When an O atom (bonded to 2 Ga and 1 Zn; 3.64 Å from the defect) at an O vacancy (charge +2; the missing O was bonded to 2 Ga and 1 Zn; nearest metals Zn at 1.9 Å, Ga at 1.9 Å, Ga at 3.0 Å, Zn at 3.3 Å and Ga at 3.5 Å) in amorphous Ga-Zn oxide (Ga:Zn = 2:1) is calculated with HSE06 on r2SCAN geometries (remark: such values missed their lab check; a learned potential made the glass), the NQCC C_Q for ¹⁷O is 5.42 MHz.

When a gain peak (mostly the N-H stretch of NH bonded to three Mo) in the infrared difference spectrum (after less before, reacting groups only, field normal to the surface, 20 cm-1 line width) of the step NH2* → NH* + H* (earlier: NH2 is adsorbed alone) on Mo(110) (clean) (1.1 nm² cell) is calculated with r2SCAN+rVV10 (remark: such values missed their lab check in r2SCAN+rVV10; the product may have lower forms), the harmonic vibrational frequency is 3451 1/cm.

When a Ga atom (neighbours O at 1.84, 1.84 and 1.85 Å; H at 1.63 Å; nearest metal In at 3.04 Å; 1.63 Å from the defect) at an O vacancy holding one H (charge +1; as H on metal; the missing O was bonded to 1 In, 2 Ga and 1 Zn; nearest metals Ga at 1.9 Å, In at 2.4 Å, Zn at 2.5 Å, Ga at 2.6 Å and Ga at 3.5 Å) in amorphous In-Ga-Zn-O (In:Ga:Zn = 3:2:1) is calculated with LAK on r2SCAN geometries (remark: such values missed their lab check; a learned potential made the glass), the ⁷¹Ga quadrupolar coupling constant C_Q is -11.2 MHz and the η_Q is 0.50.

We ran r2SCAN+rVV10 on the ligand transfer F* + SiHCl(CH3)2 → H* + SiFCl(CH3)2, which hands H to a top Ga atom (originally bonded to 5 F) on GaF₃(011̄2) surface at its five-coordinated site (2.01 nm² cell) and found that its new H–Ga bond length in the product is 1.57 Å.

We ran transition-state theory on RPBE//r2SCAN+rVV10 on the reaction H2O → OH* + H* (dissociative adsorption) on W(110) with a 0.5 ML p(2×1) O overlayer in threefold hollow sites (1.13 nm² cell) (remark: r2SCAN+rVV10 missed its lab check on barriers) and found that its log10(rate/s⁻¹) per free site from the gas at 1 Torr, 300 °C is 0.4 and its log10(rate/s⁻¹) per free site from the gas at 1 Torr, 400 °C is 0.7.

When an O atom (bonded to 3 Ga at 1.87 to 1.93 Å) (the 2nd highest in coupling of 3 such) in am-Ga₂O₃ (defect-free, quenched sample 8) is calculated with r²SCAN (remark: such values missed their lab check; a learned potential made the glass), the NQCC C_Q for ¹⁷O is 3.58 MHz and the η_Q is 0.56.

We ran LAK on r2SCAN geometries on an O atom (neighbours In at 2.03 Å (which has 5 O), In at 2.07 Å (5 O), In at 2.13 Å (5 O); 3.86 Å from the defect) at an O vacancy with one H 2.3 Å away (charge -1; as H on metal; the missing O was bonded to 1 In and 2 Zn; the metals nearest to the vacant site are Zn at 1.5 Å, Zn at 1.6 Å, In at 1.8 Å, In at 3.0 Å and In at 3.7 Å) in amorphous indium-zinc oxide (5:1 In:Zn) (remark: such values missed their lab check; a learned potential made the glass; it may ionize in a larger cell; metals trap two of the electrons, and in HSE06 such forms are almost never as stable as charge +1) and found that its NQCC C_Q for ¹⁷O is 4.99 MHz and its η_Q is 0.15.

When gaseous IrCl3(OH) (name: trichloro(hydroxo)iridium) is calculated with G0W0@ωB97X-D3(BJ)//ωB97X-D3(BJ) (remark: not checked against measurements), the binding energy of occupied level 13, counted from the highest, with levels of like energy grouped is 13.0 eV, the binding energy of occupied level 14, counted from the highest, with levels of like energy grouped is 13.2 eV, the binding energy of occupied level 15, counted from the highest, with levels of like energy grouped is 13.2 eV, the binding energy of occupied level 16, counted from the highest, with levels of like energy grouped is 13.4 eV, the binding energy of occupied level 17, counted from the highest, with levels of like energy grouped is 13.8 eV and the binding energy of occupied level 18, counted from the highest, with levels of like energy grouped is 14.5 eV.

When tetragonal molybdenum monoboride is calculated with r2SCAN + Boltzmann transport (remark: this method missed its lab check), the electrical resistivity due to phonon scattering at 673 K, current along a is 32.1 μΩ cm, the electrical resistivity due to phonon scattering at 673 K, current along c is 44.1 μΩ cm and the directionally averaged electron-phonon resistivity at 673 K is 35.3 μΩ cm.

We ran HSE on a Ge vacancy with added 2 H near the interface of pseudomorphic Si0.5Ge0.5 on Si(001) (3.5 Å into the Si0.5Ge0.5 from interface 1) (remark: one site in one model; shallow levels aren't counted) and found that its stable charge state q at E_F = E_V (Si₀.₅Ge₀.₅) is 0.00 e and its stable charge state for the Fermi level at the Si₀.₅Ge₀.₅ conduction band minimum is -1 e.

We ran PBEsol on HSE06 geometries on the Ti_Hf–Y_Hf pair in baddeleyite-type hafnium dioxide (charge 0, spin 1/2, about C1 symmetry, nucleus: Hf with 7 O at 2.00 to 2.30 Å, 2.17 Å from the atom with the most spin) (remark: a lower, rearranged state exists) and found that its atomic spin population (Voronoi partitioning) is -0.009 electrons.

We ran CCSD(T)//ωB97X-D3(BJ) on the addition channel of the gas-phase MoO₂Br₂ + HF reaction leading to MoO(OH)Br₂F (remark: not checked against measurements; its basis overbinds saddles with such heavy atoms, so the barrier is probably too low) and found that its enthalpic barrier at 298 K from infinitely separated reactants along the singlet reaction path is 67.4 kJ mol⁻¹.